{"formula": "wz-AlN with a cation-site Y concentration of 8.33%", "case": "no applied stress, one SQS realization with cell contents Al₄₄Y₄N₄₈", "xc": "r2SCAN meta-GGA", "static permittivity perpendicular to c (at fixed strain)": 8.48, "static permittivity along c (at fixed strain)": 10.29}
{"formula": "wurtzite Al0.75Sc0.25N with Ca on 4.17% of the cation sites and Si on 4.17% of the cation sites", "case": "stress-free, one quasi-random Al32Sc12Si2Ca2N48 cell", "xc": "HSE06 hybrid DFT", "static permittivity perpendicular to c (at fixed strain)": 9.17, "static permittivity along c (at fixed strain)": 12.29}
{"formula": "wz-AlN:Sr,Hf with 8.33% Sr and 8.33% Hf as percentages of all cation sites", "case": "no applied stress, one SQS realization with cell contents Al₄₀Sr₄Hf₄N₄₈", "xc": "HSE06 hybrid DFT", "static permittivity perpendicular to c (at fixed strain)": 9.00, "static permittivity along c (at fixed strain)": 11.44}
{"formula": "wurtzite GaN in which Be replaces 4.17% of the cations and O replaces 4.17% of the anions", "case": "no applied stress, one SQS realization with cell contents Ga₄₆Be₂N₄₆O₂", "xc": "DFT (PBEsol)", "remark": "not checked against measurements", "static permittivity perpendicular to c (at fixed strain)": 10.53, "static permittivity along c (at fixed strain)": 11.29}
{"formula": "w-GaN with 18.8% Ti and 6.25% compensating vacancies on the cation sublattice", "case": "no applied stress, one SQS realization with cell contents Ga₃₆Ti₉N₄₈", "xc": "HSE06 hybrid DFT", "remark": "not checked against measurements", "static permittivity perpendicular to c (at fixed strain)": 10.23, "static permittivity along c (at fixed strain)": 12.36}
{"formula": "wurtzite Al₀.₇₅Sc₀.₂₅N in which Be replaces 4.17% of the cations and O replaces 4.17% of the anions", "case": "no applied stress, one SQS realization with cell contents Al₃₄Sc₁₂Be₂N₄₆O₂", "xc": "r2SCAN meta-GGA", "static permittivity perpendicular to c (at fixed strain)": 8.98, "static permittivity along c (at fixed strain)": 12.08}
{"formula": "wz-GaN:Ca,Zr with 16.7% Ca and 16.7% Zr as percentages of all cation sites", "case": "no applied stress, one SQS realization with cell contents Ga₃₂Ca₈Zr₈N₄₈", "xc": "DFT-LDA", "remark": "not checked against measurements", "static permittivity perpendicular to c (at fixed strain)": 11.94, "static permittivity along c (at fixed strain)": 14.66}
{"formula": "wz-Ga₀.₇₅Sc₀.₂₅N with a cation-site La concentration of 8.33%", "case": "no applied stress, one SQS realization with cell contents Ga₃₂Sc₁₂La₄N₄₈", "xc": "DFT (PBEsol)", "remark": "not checked against measurements", "static permittivity perpendicular to c (at fixed strain)": 12.62, "static permittivity along c (at fixed strain)": 16.09}
{"formula": "wurtzite Al₀.₇₅Sc₀.₂₅N with substitutional Be on 12.5% of cations, charge-compensated by N vacancies on 4.17% of the N sublattice", "case": "no applied stress, one SQS realization with cell contents Al₃₀Sc₁₂Be₆N₄₆", "xc": "DFT-LDA", "static permittivity perpendicular to c (at fixed strain)": 9.96, "static permittivity along c (at fixed strain)": 14.38}
{"formula": "wurtzite GaN with Gd on 16.7% of the cation sites", "case": "(0001) film at -1% biaxial strain, one quasi-random Ga40Gd8N48 cell", "xc": "DFT-LDA", "remark": "not checked against measurements", "static permittivity perpendicular to c (at fixed strain)": 10.89, "static permittivity along c (at fixed strain)": 12.56}
{"formula": "wurtzite AlN with Ge on 12.5% of the cation sites and compensating vacancies on 4.17% of the cation sites", "case": "stress-free, one quasi-random Al40Ge6N48 cell", "xc": "r2SCAN+rVV10", "static permittivity perpendicular to c (at fixed strain)": 8.13, "static permittivity along c (at fixed strain)": 9.67}
{"formula": "wz-GaN with a cation-site Y concentration of 8.33%", "case": "(0001) film, 0% epitaxial strain, one Ga₄₄Y₄N₄₈ SQS supercell", "xc": "DFT-LDA", "remark": "not checked against measurements", "static permittivity perpendicular to c (at fixed strain)": 10.31, "static permittivity along c (at fixed strain)": 11.78}
{"formula": "wz-AlN with a cation-site Lu concentration of 33.3%", "case": "(0001) film, 0% epitaxial strain, one Al₃₂Lu₁₆N₄₈ SQS supercell", "xc": "r2SCAN meta-GGA", "remark": "not checked against measurements", "static permittivity perpendicular to c (at fixed strain)": 9.31, "static permittivity along c (at fixed strain)": 12.15}
{"formula": "wurtzite AlN with Y on 33.3% of the cation sites", "case": "(0001) film at +1% biaxial strain, one quasi-random Al32Y16N48 cell", "xc": "DFT-LDA", "remark": "not checked against measurements", "static permittivity perpendicular to c (at fixed strain)": 10.84, "static permittivity along c (at fixed strain)": 14.83}
{"formula": "wurtzite GaN with substitutional Mg on 6.25% of cations, charge-compensated by N vacancies on 2.08% of the N sublattice", "case": "no applied stress, one SQS realization with cell contents Ga₄₅Mg₃N₄₇", "xc": "DFT (PBEsol)", "remark": "not checked against measurements", "static permittivity perpendicular to c (at fixed strain)": 10.29, "static permittivity along c (at fixed strain)": 11.54}
{"formula": "wz-AlN:Ca,Ti with 16.7% Ca and 16.7% Ti as percentages of all cation sites", "case": "(0001) film, +2% epitaxial strain, one Al₃₂Ca₈Ti₈N₄₈ SQS supercell", "xc": "r2SCAN+rVV10", "remark": "not checked against measurements", "static permittivity perpendicular to c (at fixed strain)": 10.57, "static permittivity along c (at fixed strain)": 13.05}